First-principles data

Formula; Symmetry; Case; Functional; Remark; Result
dimerized Si(100) slab (2×1 reconstruction, one terminal H per dimer atom); -; "band of the bend of CH bonded to two C and Ru (mixed with the C-C stretch of CH bonded to two C and Ru; the 4th highest in wavenumber of 6 such; 2 modes per cell) at the reacting site after the step Si-H* + RuCp2 → Si-Ru(C5H5)* + CpH, 1.2 nm² surface cell"; PBEsol; the product may have lower forms; intensity-weighted ⟨ν̃_harm⟩ 980 cm-1
SiO2(101) (α-cristobalite, 4.9 NH2/nm²); -; "band of the rock of CH2 bonded to C and N (mixed with the rock of CH3 bonded to C; the lower in wavenumber of 2 such; one mode per cell) at the reacting site after the step N-H* + Hf(NEtMe)4 → N-Hf(NEtMe)3* + HNEtMe, 1.6 nm² surface cell"; rev-vdW-DF2; "such values missed their lab check in r2SCAN+rVV10; one of several forms of this termination; the product may have lower forms"; harmonic wavenumber 787 cm-1
hydroxylated (0001) surface of α-Al2O3 at a bridging OH coverage of 15.3 nm⁻²; -; "band of the bend of CH bonded to two C and Hf (the 2nd highest in wavenumber of 8 such; one mode per cell) at the reacting site after the step O-H* + Hf(MeCp)2Me(OMe) → O-Hf(MeCp)2(OMe)* + CH4, 1.4 nm² surface cell"; r2SCAN+rVV10; "such values missed their lab check in r2SCAN+rVV10; the product may have lower forms"; "harmonic wavenumber 1259 cm-1; harmonic wavenumber after deuteration (H → D) 999 cm-1"
hydrogen-terminated Si0.5Ge0.5(100) (2×1 reconstruction, one hydrogen atom at each end of every dimer); -; band of the umbrella of CH3 bonded to Si (3 modes per cell) at the reacting site after the step Si-H* + SiMe3(NMe2) → Si-SiMe3* + HNMe2, 1.2 nm² surface cell; r2SCAN+rVV10; "one random arrangement of the alloy; the product may have lower forms"; "intensity-weighted ⟨ν̃_harm⟩ 1257 cm-1; harmonic wavenumber after deuteration (H → D) 994 cm-1"
β-trisilicon tetranitride; -; C substituting for Si neighboring P substituting for Si, charge +1, Cs symmetry, local vibrational mode: the 5th highest of 5, in a phonon gap; r²SCAN; its lab check passed, but had no case like this; "harmonic wavenumber 799 cm-1; harmonic LVM frequency (defect carbon as ¹³C instead of ¹²C) 798 cm-1"
4H-carborundum; -; Al substituting for Si neighboring the H interstitial, 4H polytype, charge 0, Cs symmetry, local vibrational mode: the 2nd highest of 4, a bend or wag of H across its bond to C; RPBE at r2SCAN's lattice; -; harmonic wavenumber 1381 cm-1
HfZrO4 (hafnium zirconate); Pc; Si substituting for Hf neighboring the H interstitial, polar orthorhombic phase, Hf and Zr in alternate (001) planes, charge +1, C1 symmetry, local vibrational mode: the highest of 2, mainly a stretch of O-H; PBEsol at r2SCAN's lattice; the structure may be metastable in r2SCAN; harmonic wavenumber 3221 cm-1
hydroxylated bixbyite-type In2O3(111) (3.4 bridging OH nm⁻²); -; band of the bend of OH bonded to two In (one mode per cell) at the reacting site before the step O-H* + HfCl4 → O-HfCl3* + HCl, 1.8 nm² surface cell; PBEsol; such values missed their lab check in r2SCAN+rVV10; harmonic wavenumber 750 cm-1
gaseous SiH3; -; name: silyl radical; ωB97X-D3(BJ); -; "harmonic frequency 1 of 6 (lowest to highest) 789 cm-1; harmonic frequency 2 of 6 (lowest to highest) 944 cm-1; harmonic frequency 3 of 6 (lowest to highest) 945 cm-1; harmonic frequency 4 of 6 (lowest to highest) 2228 cm-1; harmonic frequency 5 of 6 (lowest to highest) 2258 cm-1; harmonic frequency 6 of 6 (lowest to highest) 2258 cm-1"
gaseous IF2⁺; -; singlet, cation of: iodine difluoride; ωB97X-D3(BJ); -; "harmonic frequency 1 of 3 (lowest to highest) 237 cm-1; harmonic frequency 2 of 3 (lowest to highest) 741 cm-1; harmonic frequency 3 of 3 (lowest to highest) 748 cm-1"
gaseous Mo(O)H2⁺; -; doublet, cation of: dihydridooxomolybdenum; ωB97X-D3(BJ); -; "harmonic frequency 1 of 6 (lowest to highest) 431 cm-1; harmonic frequency 2 of 6 (lowest to highest) 618 cm-1; harmonic frequency 3 of 6 (lowest to highest) 789 cm-1; harmonic frequency 4 of 6 (lowest to highest) 1196 cm-1; harmonic frequency 5 of 6 (lowest to highest) 2073 cm-1; harmonic frequency 6 of 6 (lowest to highest) 2077 cm-1"
monoclinic HfO2; P21/c; Mg on Hf's site next to N on O's site, charge 0, at a 3-fold site of O, C1 symmetry, local vibrational mode: the only one, mainly a stretch of O-N; PBEsol at r2SCAN's lattice; its lab check passed, but had no case like this; harmonic wavenumber 1054 cm-1
rutile tin(IV) oxide; P4_2/mnm; C substituting for O, charge +2, C1 symmetry, local vibrational mode: the highest of 3, mainly a stretch of O-C; HSE06 at r2SCAN's lattice; its lab check passed, but had no case like this; harmonic wavenumber 1451 cm-1
pristine Co(0001); -; "band of the rock of CH2 bonded to C and S (mixed with the rock of CH3 bonded to C; one mode per cell) at the reacting site after the step EtSH → SEt* + H* (EtSH dissociates at a bond to H), 0.8 nm² surface cell"; r2SCAN+rVV10; "such values missed their lab check in r2SCAN+rVV10; the product may have lower forms"; "harmonic wavenumber 760 cm-1; harmonic wavenumber after deuteration (H → D) 561 cm-1"
2H-MoS2; P63/mmc; C on S's site, 2H polytype, at the measured lattice, charge 0, C3v symmetry, local vibrational mode: the 2nd highest of 2; r²SCAN; -; "harmonic wavenumber 610 cm-1; harmonic LVM frequency (defect carbon as ¹³C instead of ¹²C) 590 cm-1"
gaseous OsOF⁺; -; singlet, cation of: fluorooxoosmium; ωB97X-D3(BJ); a ground state's spin is unsure; "harmonic frequency 1 of 3 (lowest to highest) 122 cm-1; harmonic frequency 2 of 3 (lowest to highest) 779 cm-1; harmonic frequency 3 of 3 (lowest to highest) 1182 cm-1"
AlN(10-10) with NH2 and H coadsorbed one per site on all first-layer Al and N atoms respectively; -; band of the symmetric N-H stretch of weakly hydrogen-bonded NH2 bonded to Al (6 modes per cell), 0.9 nm² surface cell; rev-vdW-DF2; -; intensity-weighted ⟨ν̃_harm⟩ 3329 cm-1
pristine Ru(0001); -; band of the up-and-down vibration of H bonded to three Ru (one mode per cell) at the reacting site after the step aniline → NHPh* + H* (aniline dissociates at a bond to H), 1.0 nm² surface cell; PBEsol; "such values missed their lab check in r2SCAN+rVV10; the product may have lower forms"; harmonic wavenumber 1150 cm-1
GaN(0001) surface with 75% of the surface Ga sites terminated by OH and 25% by H2O; -; "band of the torsion of OH bonded to Ga (mixed with the Ga-O stretch of OH2 bonded to Ga; the 3rd highest in wavenumber of 4 such; 2 modes per cell), 1.0 nm² surface cell"; rev-vdW-DF2; the slab has an unscreened polarization field; intensity-weighted ⟨ν̃_harm⟩ 449 cm-1
β-Ga2O3; C2/m; Ti on Ga's site next to interstitial O, charge +1, at a 6-fold site of Ga and a 3-fold site of O, C1 symmetry, local vibrational mode: the only one, mainly a stretch of O-O; RPBE at r2SCAN's lattice; its lab check passed, but had no case like this; harmonic wavenumber 814 cm-1
gaseous YBr2; -; name: yttrium dibromide; ωB97X-D3(BJ); -; "harmonic frequency 1 of 3 (lowest to highest) 38 cm-1; harmonic frequency 2 of 3 (lowest to highest) 243 cm-1; harmonic frequency 3 of 3 (lowest to highest) 308 cm-1"
gaseous TeCl2⁺; -; doublet, cation of: tellurium dichloride; ωB97X-D3(BJ); -; "harmonic frequency 1 of 3 (lowest to highest) 152 cm-1; harmonic frequency 2 of 3 (lowest to highest) 451 cm-1; harmonic frequency 3 of 3 (lowest to highest) 462 cm-1"
hexagonal lanthanum sesquioxide; -; Al substituting for La, charge 0, C3 but nearly C3v symmetry, local vibrational mode: the highest of 3, 2-fold degenerate; HSE06 at r2SCAN's lattice; its lab check passed, but had no case like this; harmonic wavenumber 676 cm-1
gaseous FeH2⁺; -; quartet, rearranged, cation of: iron dihydride; ωB97X-D3(BJ); -; "harmonic frequency 1 of 3 (lowest to highest) 1004 cm-1; harmonic frequency 2 of 3 (lowest to highest) 1129 cm-1; harmonic frequency 3 of 3 (lowest to highest) 3803 cm-1"